DFT results

4H-SiC, interstitial boron (B_{i}) diffusion, path: the lowest for long-range travel within one plane, charge +1 by DFT (PBEsol) (remark: not checked against measurements) → lowest eigenvalue of the saddle-point elastic dipole tensor relative to the orientation-averaged ground state (positive for lattice expansion) 4.7 eV, middle principal value of the elastic dipole difference between the transition state and the orientational average of the ground state, positive for expansion 10.2 eV, maximum eigenvalue of the elastic dipole difference P_saddle − ⟨Pgs⟩, with ⟨ ⟩ the average over orientations (positive = expansive) 21.5 eV
polar orthorhombic ZrO2 (space group 29) with cation-site Mg at 3.12% and compensating O vacancies on 1.56% of the O sublattice, (001) film, -1% biaxial strain, one Zr31MgO63 SQS by DFT (r2SCAN) (remark: not checked against measurements) → lattice parameter a 5.224 Å, unit-cell dimension along the b axis 5.019 Å, cell length c 5.139 Å
three-step CpRh(η4-C4H6)/HI/H2 thermal ALD process for Rh on Rh(111), doses: 10 Pa for 2 s then 100 Pa for 10 s then 100 Pa for 10 s, with 5 s purges by a mean-field microkinetic model on r²SCAN+rVV10//rev-vdW-DF2 (worse than guessing on published processes) (remark: this model missed its lab check; the precursor already loosens a ligand as it lands; the model has no sink for the precursor's carbon, so any that stays limits growth; the slab's lower magnetic state isn't used; near this end, a gap in growth may be false, as a full layer can jam in the model) → ALD window lower temperature limit, 50–400 °C scan 150 °C
Si, Gd_{Si}, charge state +1, off-center Gd, free-carrier scattering neglected, defect concentration 1×10²⁰ cm⁻³ by r²SCAN + T-matrix and Boltzmann transport (remark: this method missed its lab check on dopants that give free carriers) → lattice thermal conductivity at room temperature with defect scattering from the mass difference only 65.4 W/mK, κL (300 K, defect IFC perturbation only) 69.6 W/mK